ZnCd5Se2Te4 [No. 156]
functional: TM
remark: doubtful: the cell isn't fully relaxed
formation enthalpy: -0.38 eV/atom